Simulation summary

At the RPBE on rescaled rev-vdW-DF2 geometries level, substitutional B at a lattice site 0.8 Å below the stepped Ru(101̄5) surface (remark: the same calculation in rev-vdW-DF2 missed its lab check on pure metals) shows a formation energy of substitutional B at the Ru site relative to BH₃(g) − 3/2 H₂(g) and Ru(s) of -0.21 eV and a seg. energy (ref. like site at depth 3.9 Å, negative favors this site) of -1.27 eV. At the rev-vdW-DF2 level, substitutional O at the Ti site 1.8 Å below the Si-terminated C54-TiSi₂(111) surface (lattice parameters a < b < c, O moves off the lattice site on relaxation) (remark: this method missed its lab check on pure metals; the clean surface is partly reconstructed; metastable, as the impurity lies over 1 eV lower away from the site) shows a substitutional formation energy E_f (μ_O from gaseous H₂O minus H₂, μ_Ti from bulk solid Ti) of 3.01 eV and a seg. energy (ref. like site at depth 4.7 Å, negative favors this site) of -0.35 eV.